Calculated properties

nickel monoaluminide (Pm-3m, no. 221), S interstitial migration; r2SCAN + harmonic transition-state theory (remark: not checked against measurements; the small cell strains the saddle, raising its energy; most of the impurity would be trapped at vacancies, so a measured diffusivity would be lower); log10 of the diffusion coefficient in m²/s at 100 °C -12.8; log10 of the diffusion coefficient in m²/s at 400 °C -10.3; log10 of the diffusion coefficient in m²/s at 800 °C -9.2; diffusion E_a (local Arrhenius slope, 400 °C) 0.41 eV; common logarithm of the diffusion frequency factor D₀ in m²/s at 400 °C -7.3
wolfram (Im-3m, no. 229), O interstitial migration; r2SCAN+rVV10 + harmonic transition-state theory on rescaled r2SCAN geometries and vibrations (remark: the same calculation in r2SCAN missed its lab check on diffusivities); log10 of the diffusion coefficient in m²/s at 100 °C -8.7; log10 of the diffusion coefficient in m²/s at 400 °C -7.9; log10 of the diffusion coefficient in m²/s at 800 °C -7.5; diffusion E_a (local Arrhenius slope, 400 °C) 0.14 eV; common logarithm of the diffusion frequency factor D₀ in m²/s at 400 °C -6.9
titanium monoaluminide (P4/mmm, no. 123), F interstitial migration, in the fastest direction, along [001]; r2SCAN + harmonic transition-state theory (remark: not checked against measurements; run without spin, though r2SCAN would give the crystal moments); log10 of the diffusion coefficient in m²/s at 100 °C -15.3; log10 of the diffusion coefficient in m²/s at 400 °C -11.1; log10 of the diffusion coefficient in m²/s at 800 °C -9.2; diffusion E_a (local Arrhenius slope, 400 °C) 0.69 eV; common logarithm of the diffusion frequency factor D₀ in m²/s at 400 °C -6.0
tantalum(III) nitride (P-6m2, no. 187), O interstitial migration, in the fastest direction, along [001]; r2SCAN+rVV10 + harmonic transition-state theory on rescaled r2SCAN geometries and vibrations (remark: not checked against measurements; a lower path may have been missed; most of the impurity would be trapped at vacancies, so a measured diffusivity would be lower); log10 of the diffusion coefficient in m²/s at 100 °C -62.1; log10 of the diffusion coefficient in m²/s at 400 °C -37.1; log10 of the diffusion coefficient in m²/s at 800 °C -25.4; diffusion E_a (local Arrhenius slope, 400 °C) 4.17 eV; common logarithm of the diffusion frequency factor D₀ in m²/s at 400 °C -5.9
elemental ruthenium (P63/mmc, no. 194), F interstitial migration, in the fastest direction, along [001]; PBEsol + harmonic transition-state theory on rescaled r2SCAN geometries and vibrations (remark: not checked against measurements; most of the impurity would be trapped at vacancies, so a measured diffusivity would be lower; reaching this path from the most stable site may cost more); log10 of the diffusion coefficient in m²/s at 100 °C -13.1; log10 of the diffusion coefficient in m²/s at 400 °C -10.2; log10 of the diffusion coefficient in m²/s at 800 °C -8.9; diffusion E_a (local Arrhenius slope, 400 °C) 0.47 eV; common logarithm of the diffusion frequency factor D₀ in m²/s at 400 °C -6.7
one additional O atom incorporated in an amorphous W2N matrix, mean over cells, no tunneling; r2SCAN + harmonic transition-state theory (remark: not checked against measurements; a cell of the glass isn't fully settled; one hop may have a higher saddle; for H in metallic glasses such barriers are mostly above the measured ones; a learned potential made the glass; may be off by several orders of magnitude); log₁₀ D (D in m²/s) at 25 °C -50.1; log₁₀ D (D in m²/s) at 100 °C -41.3; log₁₀ D (D in m²/s) at 400 °C -25.8
Ti2CN (I41/amd), H migration by the interstitial mechanism, no tunneling, in the slowest direction, within the (001) plane; r2SCAN+rVV10 + harmonic transition-state theory on rescaled r2SCAN geometries and vibrations (remark: not checked against measurements; most of the impurity would be trapped at vacancies, so a measured diffusivity would be lower); log10 of the diffusion coefficient in m²/s at 100 °C -12.8; log10 of the diffusion coefficient in m²/s at 400 °C -10.1; log10 of the diffusion coefficient in m²/s at 800 °C -8.9; diffusion E_a (local Arrhenius slope, 400 °C) 0.44 eV; common logarithm of the diffusion frequency factor D₀ in m²/s at 400 °C -6.8
titanium (P63/mmc, no. 194), O interstitial migration, in the fastest direction, nearly isotropic; r2SCAN+rVV10 + harmonic transition-state theory on rescaled r2SCAN geometries and vibrations (remark: the same calculation in r2SCAN missed its lab check on diffusivities); log10 of the diffusion coefficient in m²/s at 100 °C -37.1; log10 of the diffusion coefficient in m²/s at 400 °C -23.3; log10 of the diffusion coefficient in m²/s at 800 °C -16.9; diffusion E_a (local Arrhenius slope, 400 °C) 2.30 eV; common logarithm of the diffusion frequency factor D₀ in m²/s at 400 °C -6.1
niobium trialuminide (I4/mmm, no. 139), H interstitial migration, no tunneling, in the slowest direction, along [001]; PBEsol + harmonic transition-state theory on rescaled r2SCAN geometries and vibrations (remark: not checked against measurements); log10 of the diffusion coefficient in m²/s at 100 °C -19.0; log10 of the diffusion coefficient in m²/s at 400 °C -12.7; log10 of the diffusion coefficient in m²/s at 800 °C -9.9; diffusion E_a (local Arrhenius slope, 400 °C) 1.03 eV; common logarithm of the diffusion frequency factor D₀ in m²/s at 400 °C -5.0
titanium disilicide (Cmcm, no. 63), O interstitial migration, in the fastest direction, along [001]; r2SCAN + harmonic transition-state theory (remark: not checked against measurements; most of the impurity would be trapped at vacancies, so a measured diffusivity would be lower; reaching this path from the most stable site may cost more); log10 of the diffusion coefficient in m²/s at 100 °C -15.7; log10 of the diffusion coefficient in m²/s at 400 °C -11.5; log10 of the diffusion coefficient in m²/s at 800 °C -9.6; diffusion E_a (local Arrhenius slope, 400 °C) 0.69 eV; common logarithm of the diffusion frequency factor D₀ in m²/s at 400 °C -6.3
one additional O atom incorporated in an amorphous Ta2N matrix, mean over cells, no tunneling; PBEsol + harmonic transition-state theory on rescaled r2SCAN geometries and vibrations (remark: not checked against measurements; the glass itself settled at a site, which makes this unsure; a most stable site has a host atom moved to another place, and a lower one may have been missed; for H in metallic glasses such barriers are mostly above the measured ones; a learned potential made the glass; may be off by several orders of magnitude); log₁₀ D (D in m²/s) at 25 °C -39.6; log₁₀ D (D in m²/s) at 100 °C -33.0; log₁₀ D (D in m²/s) at 400 °C -21.3
titanium monosilicide (Pnma, no. 62), O interstitial migration, in the slowest direction, along [001]; PBEsol + harmonic transition-state theory on rescaled r2SCAN geometries and vibrations (remark: not checked against measurements; most of the impurity would be trapped at vacancies, so a measured diffusivity would be lower); log10 of the diffusion coefficient in m²/s at 100 °C -25.0; log10 of the diffusion coefficient in m²/s at 400 °C -16.7; log10 of the diffusion coefficient in m²/s at 800 °C -12.9; diffusion E_a (local Arrhenius slope, 400 °C) 1.37 eV; common logarithm of the diffusion frequency factor D₀ in m²/s at 400 °C -6.4
intermetallic Mo3Al (Pm-3n, no. 223), F interstitial migration; RPBE + harmonic transition-state theory on rescaled r2SCAN geometries and vibrations (remark: not checked against measurements); log10 of the diffusion coefficient in m²/s at 100 °C -10.3; log10 of the diffusion coefficient in m²/s at 400 °C -8.8; log10 of the diffusion coefficient in m²/s at 800 °C -8.1; diffusion E_a (local Arrhenius slope, 400 °C) 0.25 eV; common logarithm of the diffusion frequency factor D₀ in m²/s at 400 °C -6.9
one additional O atom incorporated in an amorphous Ta50N32O18 matrix, mean over cells, no tunneling; RPBE + harmonic transition-state theory on rescaled r2SCAN geometries and vibrations (remark: not checked against measurements; the chain of hops may not join up in DFT; exchange with the host's own atoms wasn't searched, and may be easier; for H in metallic glasses such barriers are mostly above the measured ones; a learned potential made the glass; may be off by several orders of magnitude); log₁₀ D (D in m²/s) at 25 °C -42.9; log₁₀ D (D in m²/s) at 100 °C -35.6; log₁₀ D (D in m²/s) at 400 °C -22.7
ruthenium monoaluminide (Pm-3m, no. 221), P interstitial migration; PBEsol + harmonic transition-state theory on rescaled r2SCAN geometries and vibrations (remark: not checked against measurements; most of the impurity would be trapped at vacancies, so a measured diffusivity would be lower); log10 of the diffusion coefficient in m²/s at 100 °C -10.7; log10 of the diffusion coefficient in m²/s at 400 °C -8.7; log10 of the diffusion coefficient in m²/s at 800 °C -7.9; diffusion E_a (local Arrhenius slope, 400 °C) 0.32 eV; common logarithm of the diffusion frequency factor D₀ in m²/s at 400 °C -6.4
ZrN (Fm-3m), H migration by the interstitial mechanism, no tunneling; r2SCAN + harmonic transition-state theory (remark: not checked against measurements); log10 of the diffusion coefficient in m²/s at 100 °C -24.1; log10 of the diffusion coefficient in m²/s at 400 °C -15.8; log10 of the diffusion coefficient in m²/s at 800 °C -12.0; diffusion E_a (local Arrhenius slope, 400 °C) 1.38 eV; common logarithm of the diffusion frequency factor D₀ in m²/s at 400 °C -5.5